First-principles data

Crystal, Case, Functional, Remark, Result
"AlN(0001), with three F for every four top Al atoms", "surface Al atom (bonded to 3 N, and to C of the adsorbate; 1.6 Å below the adsorbate-free surface's top heavy atom) beside reacted ZnEt2 (split into C2H5Zn (on F) and C2H5 (on Al)), coverage 1.00 per nm²", r²SCAN ΔSCF on r²SCAN+rVV10 geometries, "its lab check passed, but had no case like this; the slab has an unscreened polarization field; the slab's own field lowers the top's lines by roughly 0.55 eV against the substrate's; its calibration, in a metal, may not carry over; other products may be lower", "core-level Al 2p3/2 binding energy (from the vacuum level of the adsorbate-free surface, calibrated to one measured line) 79.13 eV"
surfaceward diffusion of S at RhSi(011) with the MnP structure (Si termination), "b < a < c, 1.3 × 10¹⁴ cm⁻² S, initial state the most stable site at 2.15–4.3 Å, final state the most stable site up to 2.15 Å deep", RPBE on rescaled rev-vdW-DF2 geometries, "not checked against measurements; a whole plane shifted sideways, so it may depend on the slab's size; a lower route may have been missed; the saddle leads to a state with a displaced host atom", overall barrier (without zero-point energy) 1.62 eV
Si₃H₈* → SiH₃SiH₂SiH₂* + H* step on Si-terminated t-WSi₂(112) at a N(CH₃)₂ precoverage of 4.0 nm⁻², surface cell area 1.24 nm², rev-vdW-DF2, -, Si-H distance in the transition state (breaking bond) 1.65 Å; magnitude of the transition state's imaginary frequency (rigid slab) 229 cm-1; net Bader charge on the adsorbate in the transition state -0.25 e; zero-point correction to the forward barrier -0.07 eV
InGaZnO₄ in the amorphous state, "reaction Zn-O + HBr → Zn-Br + H-O of one molecule with one Zn-O bond, at one 2.05 Å bond picked for a low transition state, with the attacked Zn bonded to 4 O, and the leaving O to 2 Ga and 2 Zn at angles of 99°, 113° and 126° to the bond, before the molecule comes", r²SCAN+rVV10, a learned potential made the glass, Bader charge of the attacked Zn 1.31 e; Bader charge of the leaving O -1.29 e
bare m-HfO₂(1̄11) surface, "O atom (in C11H10Co2O5; bonded to C; one of 3 alike) of the adsorbed product of the step CCTBA → CO* + C11H10Co2O5* (CCTBA dissociates at its Co-C bond), adsorbed at a surface density of 0.76 × 10¹⁴ per cm²", PBEsol ΔSCF on r²SCAN+rVV10 geometries, "its lab check passed, but had no case like this; the product may have lower forms; less sure, as electrons probably drifted into a level that the hole pulls down", "core-level O 1s binding energy (from the vacuum level of the adsorbate-free surface, calibrated to one measured line) 538.92 eV; core-level O 1s binding-energy shift (relative to the substrate's own line) 3.27 eV"
otherwise clean InAs(111)B-2×2, "reaction C2H5* → H* + C2H4(g) (β-hydride elimination; the group's β H atom goes to a surface As atom that is bonded to its site) at two atoms of one trimer (As-C2H5 and bare As), 1.92 nm² surface cell", r²SCAN+rVV10, other bonds change too; the surface rearranged as it relaxed, zero-point correction to the reaction energy (to the separated products) -0.18 eV
ferroelectric LiTaO₃, Ni at the Ta position, G0W0 from r²SCAN + r²SCAN relaxation energies, less sure for a partly filled d or f shell; a charge may not be stable; the host's gap is unsure; not converged with the cell's size; not checked against measurements, transition level above valence band (-1/-2) 2.38 eV
zircon-type ZrSiO₄, "O monovacancy next to La at the Zr position, charge 0, spin 1/2, about Cs symmetry, nucleus: Zr with 7 O at 2.06 to 2.26 Å, 3.17 Å from the atom with the most spin", r²SCAN on HSE06 geometries, this charge is never the stable one; the isotropic part lacks core polarization; in a test radical the isotropic part was over 25% off the all-electron value, axial ⁹¹Zr hyperfine coupling b (A∥ = a + 2b) -2.80 MHz
amorphous HfF4, "ligand transfer F* + SiCl(CH3)3 → Cl* + SiF(CH3)3, which hands Cl to a top Hf atom (originally bonded to 6 F), 1.39 nm² cell", rev-vdW-DF2//r²SCAN+rVV10, r2SCAN+rVV10 missed its lab check on barriers; one site of one small amorphous model, "activation barrier (from the adsorbed state) 0.62 eV; transition-state energy (relative to the separated reactants) -0.09 eV; reverse barrier (from the adsorbed products) 0.81 eV; overall barrier (largest rise from any state to a later one, desorption included) 0.76 eV"
the reaction CH3CH(CH3)OH* → CH3CH(CH3)O* + H* on Rh(111) precovered with 1.9 (Cp) per nm², 1.57 nm² cell, harmonic transition-state theory on RPBE//rev-vdW-DF2, "may be too fast, as any rise to the separated fragments isn't counted; the reactant is unbound in this method, so this means little", log10 of the forward rate constant in s⁻¹ (200 °C) 5.4; log10 of the forward rate constant in s⁻¹ (300 °C) 6.7; log10 of the forward rate constant in s⁻¹ (400 °C) 7.6
amorphous oxide of In and Ga in the atomic ratio 1:2, "In atom (neighbours O at 2.05, 2.06, 2.10, 2.18 and 2.27 Å; nearest metal Ga at 3.25 Å; 2.58 Å from the defect) at interstitial H (charge +1; as a hydroxyl; nearest metals Ga at 2.4 Å, In at 2.6 Å, Ga at 3.1 Å, Ga at 3.2 Å and In at 3.2 Å)", r²SCAN, "such values missed their lab check, which had only other elements; a learned potential made the glass; includes a lasting rearrangement of the glass", quadrupole coupling C_Q of ¹¹⁵In 220 MHz; field-gradient asymmetry η 0.42
O adsorbed on Pt(111), "O coverage 10.6 atoms/nm² (5 per cell), most weakly bound adatom at its most stable site, the rest staying adsorbed", rev-vdW-DF2, "the layer reconstructs the surface, and other reconstructions may be lower", height of O above the clean surface's top atoms 1.33 Å; distance from O to the nearest Pt 1.93 Å; distance from O to the nearest other O of the layer 2.56 Å; Bader charge of O -0.69 e